compound & system & functional & length of the shortest adsorbate-to-surface Al-Cu bond [Å] & length of the shortest adsorbate-to-surface C-Cu bond [Å] & largest Δr(Al–C) upon adsorption [Å] & largest Δr(C–H) upon adsorption [Å] \\
\hline
AlEt3 adsorbed on bare Cu(100) & coverage 0.99 per nm², intact & r²SCAN+rVV10 & 2.47 & 2.18 & 0.189 & 0.013 \\